DFT results

Q: What does LAK give for a SnGeO₄(010) slab (Cmmm) (13.1 Å thick film)?
A: The CBM depth below vacuum is 6.20 eV.

Q: What does PBEsol give for the (010) surface of Si2N2O (Cmc21) (11.0 Å film)?
A: The CBM depth below vacuum is 3.51 eV.

Q: What does PBE give for a two-dimensional crystal of 3R-MoSSe (R3m) (2 layers thick) (remark: doubtful)?
A: The CBM depth below vacuum is 3.62 eV.

Q: What does r2SCAN give for a B4 MgS(10-10) slab (3.5 Å thick film)?
A: The CBM depth below vacuum is 2.37 eV.